## MnRuRhSb (space group F-43m)
r2SCAN results
optical absorption per unit volume of a small spherical particle in water between 400 and 700 nm: 11 μm²/μm³
optical absorption per unit volume of a small spherical particle in water between 700 and 1350 nm: 5.9 μm²/μm³